[HSE06] Na2PbMnCl6 (sodium lead manganese chloride) in R3, neutral v_Na defect (site 1 of 2), simulation box of 30 atoms: calculated widest gap near the Fermi level = 2.069 eV, calculated gap between filled and empty levels = 1.275 eV, net spin moment of the cell = 14 μB, largest spin moment on one atom = 4.627 μB
[r2SCAN] Br4Cl4Li3Mn2Na in Pm: volume = 22.9 Å³/atom
[HISS] Fr5AuBr4 in I4/mmm: calculated smallest direct gap = 2.999 eV, hole mass (harmonic mean over directions) = 0.724 m_e
[r2SCAN] Ga6AsP4Sb in P1: formation energy = -0.29 eV/atom